Calculated properties

Q: What does r2SCAN+rVV10 give for the etch step *Hf + *OH + HCl(g) → *Hf-Cl + H2O(g) (HCl turning OH into H2O; once the site has reacted with 1 HCl) on bare a-HfO<sub>2</sub> (1.19 nm² cell) (remark: not checked against measurements; a barrierless path may exist; a higher saddle may lie on the way; one patch of a glass that a learned potential made)?
A: The overall barrier (largest rise from any state to a later one, desorption included) is 0.64 eV.